| Crystal | Space group | Method | Result |
|---|---|---|---|
| NiAs-type CoSb | - | DFT (r2SCAN) | ε2^inter(0.5 eV) 63; ε2^inter(0.75 eV) 52; ε2^inter(1 eV) 40; ε2^inter(1.25 eV) 28; ε2^inter(1.5 eV) 22; ε2^inter(2 eV) 14 |
| Ti3Ni5P4 | No. 6 | DFT (r2SCAN) | ε2^inter(0.5 eV) 63; ε2^inter(0.75 eV) 44; ε2^inter(1 eV) 33; ε2^inter(1.25 eV) 27; ε2^inter(1.5 eV) 24; ε2^inter(2 eV) 20 |
| Fe2AlSi | No. 123 | DFT (r2SCAN) | ε2^inter(3 eV) 13; ε2^inter(5 eV) 6.1 |
| Mg5Ir2 | P63/mmc | DFT (r2SCAN) | ε2^inter(3 eV) 12; ε2^inter(5 eV) 4.6 |
| AuZnAl | No. 70 | DFT (r2SCAN) | ε2^inter(0.5 eV) 112; ε2^inter(0.75 eV) 51; ε2^inter(1 eV) 33; ε2^inter(1.25 eV) 23; ε2^inter(1.5 eV) 15; ε2^inter(2 eV) 5.5 |
| MgPt6Sn | P4/mmm | DFT (r2SCAN) | ε2^inter(0.5 eV) 22; ε2^inter(0.75 eV) 33; ε2^inter(1 eV) 31; ε2^inter(1.25 eV) 24; ε2^inter(1.5 eV) 31; ε2^inter(2 eV) 33 |
| SrCu3S3 | No. 148 | DFT (r2SCAN) | ε2^inter(0.5 eV) 19; ε2^inter(0.75 eV) 6.7; ε2^inter(1 eV) 2.3; ε2^inter(1.25 eV) 0.26; ε2^inter(1.5 eV) 0.13; ε2^inter(2 eV) 1.0 |
| Sc2Pt4GaSi | No. 38 | DFT (r2SCAN) | ε2^inter(0.5 eV) 23; ε2^inter(0.75 eV) 16; ε2^inter(1 eV) 15; ε2^inter(1.25 eV) 13; ε2^inter(1.5 eV) 19; ε2^inter(2 eV) 20 |
| Sc3Sn7 | No. 65 | DFT (r2SCAN) | ε2^inter(3 eV) 18; ε2^inter(5 eV) 7.8 |
| Pd8Sn | No. 139 | DFT (r2SCAN) | ε2^inter(0.5 eV) 87; ε2^inter(0.75 eV) 53; ε2^inter(1 eV) 38; ε2^inter(1.25 eV) 30; ε2^inter(1.5 eV) 23; ε2^inter(2 eV) 17 |
| Y2RhIr3Ga4 | No. 115 | DFT (r2SCAN) | ε2^inter(0.5 eV) 52; ε2^inter(0.75 eV) 38; ε2^inter(1 eV) 35; ε2^inter(1.25 eV) 22; ε2^inter(1.5 eV) 27; ε2^inter(2 eV) 20 |
| Mg2Rh5ZnAs2 | No. 127 | DFT (r2SCAN) | ε2^inter(3 eV) 10; ε2^inter(5 eV) 6.8 |
| Ca2Ir4GaSi3 | No. 115 | DFT (r2SCAN) | ε2^inter(0.5 eV) 63; ε2^inter(0.75 eV) 41; ε2^inter(1 eV) 37; ε2^inter(1.25 eV) 32; ε2^inter(1.5 eV) 23; ε2^inter(2 eV) 16 |
| CuAl | No. 187 | DFT (r2SCAN) | ε2^inter(3 eV) 16; ε2^inter(5 eV) 7.9 |
| Mg3PtSn | No. 12 | DFT (r2SCAN) | ε2^inter(0.5 eV) 52; ε2^inter(0.75 eV) 41; ε2^inter(1 eV) 32; ε2^inter(1.25 eV) 26; ε2^inter(1.5 eV) 20; ε2^inter(2 eV) 17 |
| Sc3ZnN | No. 74 | DFT (r2SCAN) | ε2^inter(0.5 eV) 25; ε2^inter(0.75 eV) 20; ε2^inter(1 eV) 21; ε2^inter(1.25 eV) 20; ε2^inter(1.5 eV) 20; ε2^inter(2 eV) 16 |